DFT results

Task: estimate the PBEsol result for the band of the O-H stretch of OH bonded to Si (the higher in wavenumber of 2 such; one mode per cell) at the reacting site after the step Y-O-H* + HfCl4 → Y-O-HfCl3* + HCl (earlier: YCp3 binds at O-H and loses Cp as CpH, then H2O replaces the grafted group's Cp with OH, releasing CpH (twice)) on α-cristobalite SiO₂(101) with a single-silanol density of 4.9 nm⁻² (in-plane cell area of 1.6 nm²) (remark: such values missed their lab check in r2SCAN+rVV10; another conformer than in r2SCAN+rVV10; one OH had gained or lost an atom beforehand, which the equation doesn't show; the product may have lower forms).
Answer: harmonic frequency 3749 cm⁻¹